Computed values

[HSE] Cd4Zn2SeS3Te2 [Cm] (remark: doubtful: it includes the strain energy of another functional's geometry): energy of mixing from Cd2ZnS2Te and Cd2ZnSe2Te in the P3m1 structure = 8.642 meV/atom